Calculated properties

gas-phase reaction BMe2(OPh) → BMe2 + OPh by ωB97M(2)//PBE0-D3(BJ) (remark: not checked against measurements) → DH_298 (bond dissociation enthalpy) 500.9 kJ mol⁻¹
diamond cubic elemental silicon, substitutional S dopant (SSi), spin state with total moment 1 μB for defect charge +1 and 0 μB for defect charge 0 by hybrid DFT (HSE06) (remark: such values missed their lab check) → ΔE_rel at q = +1, initial geometry q = 0 0.02 eV, mean number of phonons emitted (Huang–Rhys factor) on relaxing in charge state +1 from the charge 0 geometry 0.55, effective harmonic phonon energy of the q = +1 potential energy curve in the +1/0 configuration coordinate diagram 36 meV, ΔE_rel at q = 0, initial geometry q = +1 0.02 eV, mean number of phonons emitted (Huang–Rhys factor) on relaxing in charge state 0 from the charge +1 geometry 0.54, effective harmonic phonon energy of the q = 0 potential energy curve in the +1/0 configuration coordinate diagram 36 meV
isolated system of one neutral arsenic atom and one neutral osmium atom, zero of energy at infinitely separated atoms, lowest electronic state obtained by scalar-relativistic ωB97M-V (remark: not checked against measurements; lacks spin-orbit coupling, which matters here) → interaction energy at a separation of 1 Å 192.9 eV, interaction energy at a separation of 1.1 Å 121.1 eV, interaction energy at a separation of 1.2 Å 75.62 eV, interaction energy at a separation of 1.3 Å 46.88 eV, interaction energy at a separation of 1.4 Å 28.29 eV, interaction energy at a separation of 1.5 Å 15.86 eV
hexagonal germanium oxide, Zr dopant on a Ge site (ZrGe) by r²SCAN with HSE06 band edges + a polaron self-interaction correction (remark: less sure for a partly filled d or f shell; the host's gap may be too narrow) → (+/0) defect level above the top of the valence band 1.10 eV, (+/0) defect level below the bottom of the conduction band 4.38 eV
graphite(0001) surface, one impact of a neutral 5 eV Ar atom, incidence angle 60° from the surface normal, impact parameters 1.74 and 1.03 Å to two top-layer C atoms, slab at 0 K, depth measured from the topmost host atom, positive inward by r²SCAN molecular dynamics (remark: one trajectory, not a mean) → nearest-neighbor distance of the projectile at t = 1.3 fs 3.50 Å, nearest-neighbor distance of the projectile at t = 15.6 fs 3.26 Å, nearest-neighbor distance of the projectile at t = 28.6 fs 3.04 Å, nearest-neighbor distance of the projectile at t = 41.6 fs 2.66 Å, nearest-neighbor distance of the projectile at t = 57.2 fs 2.45 Å, nearest-neighbor distance of the projectile at t = 72.8 fs 2.59 Å
bond scission in SiCl₂I₂* yielding SiCl₂I* + I* on hexagonal MoSi₂(101̄1) terminated by Si atoms by optB88-vdW//rev-vdW-DF2 (remark: not checked against measurements; the surface itself rearranges) → reaction energy for separately adsorbed reactants and products -1.28 eV
reaction Si2H6* → 2 SiH3* on Si-terminated CoSi2(111) precovered with 16.1 Si per nm², surface cell area 1.12 nm² by harmonic transition-state theory on rev-vdW-DF2 (remark: this method missed its lab check on clean surfaces' barriers) → log₁₀ of the forward rate constant kf (s⁻¹) at 200 °C 1.6, log₁₀ of the forward rate constant kf (s⁻¹) at 300 °C 3.4, log₁₀ of the forward rate constant kf (s⁻¹) at 400 °C 4.6, log₁₀(k_−1/s⁻¹), reverse step, per site with θ = 1 for each reacting adsorbate, T = 300 °C -7.1, log10 of the reactive sticking coefficient at 300 °C -8.9
2×1 reconstruction of the Si₀.₅Ge₀.₅ (100) surface terminated with one hydrogen per dimerized atom, reaction Ge-H* + Hf(NMe2)4 → Ge-Hf(NMe2)3* + HNMe2 (Hf(NMe2)4 = tetrakis(dimethylamido)hafnium), 1.22 nm² supercell by r²SCAN+rVV10 (remark: not checked against measurements; one random arrangement of the alloy) → reaction energy to the adsorbed products, relative to the separated reactants -1.06 eV, overall reaction energy, separated reactants to separated products -0.33 eV, reaction energy from the separated reactants to the separated products, with the surface annealed -0.46 eV, energy of desorption of the volatile product 0.73 eV
α-cristobalite SiO2(101) with 4.9 single silanols per nm², N atom (in C11H24N3Zr; bonded to H, 2 C and Zr; donating an H bond to O) of reacted ZrCp(NMe2)3 (turned into C11H24N3Zr (with H from the slab, on O)), coverage 0.61 per nm² by PBEsol ΔSCF on r²SCAN+rVV10 geometries (remark: its lab check passed, but had no case like this; other products may be lower) → N 1s XPS binding energy referred to the vacuum level of the surface before adsorption and calibrated to a single measured peak 405.39 eV
amorphous oxide with a metal composition of In:Ga:Zn = 2:1:2, O atom (neighbours Ga at 1.82 Å (which has 4 O), Zn at 2.01 Å (4 O), In at 2.08 Å (4 O); 2.77 Å from the defect) at an O vacancy (charge +2; the missing O was bonded to 1 Ga and 3 Zn; nearest metals Ga at 2.1 Å, Zn at 2.2 Å, Zn at 2.3 Å, Zn at 2.7 Å and Zn at 3.2 Å) by r²SCAN ΔSCF (remark: not checked against measurements; a learned potential made the glass; includes a lasting rearrangement of the glass; without the cell's charged background, about 0.2 eV higher per unit of positive charge) → O 1s binding energy relative to the average for oxygen in the defect-free film 0.55 eV
isolated system of one neutral oxygen atom and one neutral ruthenium atom, lowest electronic state identified by scalar-relativistic r²SCAN → excitation energy from the lowest to the next electron configuration found at 0.2 Å 0.40 eV, excitation energy from the lowest to the next electron configuration found at 0.25 Å 0.63 eV, excitation energy from the lowest to the next electron configuration found at 0.3 Å 0.55 eV, excitation energy from the lowest to the next electron configuration found at 0.35 Å 0.29 eV, excitation energy from the lowest to the next electron configuration found at 0.4 Å 0.12 eV, excitation energy from the lowest to the next electron configuration found at 0.45 Å 0.20 eV
gas-phase dissociation Zr(OEt)4⁺ → Zr(OEt)3⁺ + OEt by ωB97M-V//ωB97X-D3(BJ) (remark: not checked against measurements; a structure keeps a stray imaginary mode) → energy change on dissociation at 0 K 1.81 eV
aqueous SiF₃-OSi(OH)F₂ + F⁻ reaction (Si–O cleavage, SiO₂ cluster model), 3 extra explicit H2O, [etchant] = 1 M, associative pathway by ωB97M-V/SMD//B3LYP-D4 (remark: this method missed its lab check) → electronic energy of the post-reaction complex with respect to the separated reactants -127.5 kJ mol⁻¹
α-aluminium oxide, Ga dopant on an Al site (GaAl), spin state with total moment 1 μB for defect charge -1 and 0 μB for defect charge -2 by DD-r²SCAN (remark: one charge is never the lowest (negative U); such values missed their lab check) → vertical photoionisation energy for electron release from charge state -2 3.53 eV, Eem for hole capture at q = -2 (vertical, if radiative) 6.62 eV
H-precovered AlN(0001), reaction GaCl3(g) + H* → GaCl2* + HCl(g) (exchange with a surface group; the molecule's Cl atom bonds to the surface group's H atom, and the rest of the molecule stays on the surface) at a surface Al atom, θ(H) = 3/4, in-plane cell area 1.00 nm² by r²SCAN+rVV10 (remark: other bonds change too) → zero-point vibrational energy (ZPVE) correction to the reaction energy between separated reactants and separated products -0.01 eV
tetragonal (P42/nmc) phase of ZrO₂ doped with La on 6.25% of cation sites, with 1.56% of the O sites vacant for charge compensation, epitaxially strained to the (111) plane of the polar phase at +2% biaxial strain, in its own lowest-energy orientation, single Zr₃₀La₂O₆₃ SQS by r²SCAN+rVV10 (remark: not checked against measurements; the tetragonal cell is distorted, and is tetragonal only on average) → orientationally averaged ε∞ 5.00
palladium (Pd) [Fm3̄m], N–vacancy complex by RPBE on rescaled r²SCAN geometries (remark: not checked against measurements; run without spin, though r2SCAN would give the crystal moments) → log10 of the vacancy concentration per host atom required to trap 50% of the N at 100 °C -5.1, log10 of the vacancy concentration per host atom required to trap 50% of the N at 400 °C -3.0, log10 of the vacancy concentration per host atom required to trap 50% of the N at 800 °C -2.0
hexagonal rhenium diboride by DFT (r2SCAN) (remark: not checked against measurements) → open-sheet share of the Fermi surface area 93 %, fraction of the total Fermi surface area in closed hole pockets 7 %
the first transition state in the aqueous cleavage of the Si-O bond of Si(OH)F2-OH by HF, 3 further explicit waters, etchant at 1 mol/L, associative path; at this point: Si-F forms and H transfer by B3LYP-D4/C-PCM → distance between the central Si and the leaving O 1.616 Å, magnitude of the imaginary frequency ν‡ 220 cm^-1, silicon–fluorine separation along the forming bond 2.254 Å, angle between the incoming and leaving groups at the reaction center 85 deg
amorphous HfO₂ surface bearing 6.7 OH groups per nm², reaction C3H7Cl2Si* + H* → C3H8 + Cl2Si* at a full inhibitor layer of trichloro(propyl)silane (bound by Si(nPr)Cl3 + H* → SiC3H7Cl2* + HCl; 2.5 per nm²), 1.19 nm² supercell by r²SCAN+rVV10 (remark: one patch of a glass that a learned potential made) → dTS(H–C) of the bond formed in the reaction 1.13 Å, dTS(Si–C) of the bond cleaved in the reaction 2.46 Å, dTS(O–H) of the bond cleaved in the reaction 1.97 Å, lower bound on the imaginary frequency along the reaction coordinate at the transition state 113 cm^-1
breaking of the Si-Ge bond in a cluster model of SiGe, SiH(GeH₃)₂-GeH₃, on reaction with HF₂⁻ in the aqueous phase, 3 extra explicit H2O, [etchant] = 1 M, associative pathway by r²SCAN-D4/SMD//B3LYP-D4 (remark: this method missed its lab check) → relative Gibbs energy of the pre-reactive complex (25 °C, separated reactants as zero) 28.0 kJ mol⁻¹, Gibbs free energy of the first transition state (Si-F bond formation and 2 H transfers) relative to the separated reactants at 25 °C 67.1 kJ mol⁻¹, free-energy difference at 25 °C (first intermediate, an adduct, minus separated reactants) 56.6 kJ mol⁻¹, ΔG(separated reactants → Int2) at 25 °C, with the bond cleaved and a new substituent on the central atom 86.4 kJ mol⁻¹, free energy of the third transition state (Si–F bond forming, hydrogen transfer) with respect to the isolated reactants at 25 °C 90.2 kJ mol⁻¹, ΔG(isolated reactants → IM3) at 25 °C (bond broken and new group on the center in IM3) 85.5 kJ mol⁻¹
gas-phase dissociative ionization e⁻ + AlCl2(NHtBu) → AlCl(NHtBu)⁺ (rearranged) + Cl + 2 e⁻ by PBE0-D3(BJ)//ωB97X-D3(BJ) (remark: not checked against measurements) → reaction threshold energy from thermochemistry at 0 K 11.51 eV
interstitial hydrogen close to the interface of Al₂O₃ with the (0001) face of 4H-SiC, 3.7 Å into the amorphous Al2O3 from interface 1, the Si face, (0001), of 4H-SiC against Al2O3, bonded to 1 O at charge +1, bonded to 2 Al at charge -1 by TASK (remark: one site in one model; one charge is only metastable; its depth differs with its charge; the same calculation in HSE06 missed its lab check) → Et − Ev (+1/0), 4H-SiC 3.65 eV
β-trisilicon tetranitride, C dopant on a Si site (CSi), lowest-energy configuration for each charge state by DD-r²SCAN (remark: not checked against measurements) → lowest principal elastic dipole moment at charge 0 (positive sign: defect expands the lattice) -19.5 eV, second-largest principal component of the elastic dipole tensor for charge state 0 (positive if the defect expands the lattice) -19.2 eV, P1 in the 0 charge state (elastic dipole principal values ordered P1 ≥ P2 ≥ P3, positive for dilatation of the crystal) -17.1 eV